Computed values

amorphous Fe65B17P13Zr5 by r2SCAN (remark: a learned potential made the glass; the density missed its lab check) -> mean coordination by solid-angle shells 11.850, mean bond length by solid-angle shells 2.503 Å
LiTi3Se6 (P-3m1) by r2SCAN -> Curie point 69 K, bandwidth of spin-wave excitations 404 meV
Ti2MnFeIr2Al2 (P-4m2) by r2SCAN+SOC -> orbital moment per Mn atom (M ∥ c) 0.054 Bohr magnetons, orbital moment per Fe atom (M ∥ c) 0.032 Bohr magnetons, μ_orb of Ti (spins ∥ a) 0.009 Bohr magnetons, μ_orb of Mn (spins ∥ a) 0.033 Bohr magnetons, μ_orb of Fe (spins ∥ a) 0.041 Bohr magnetons
Sn2Sb2Te5 (P-3m1), electrons by HSE06+SOC -> maximum power factor divided by relaxation time at 300 K 16 ×10¹⁰ W/(m K² s)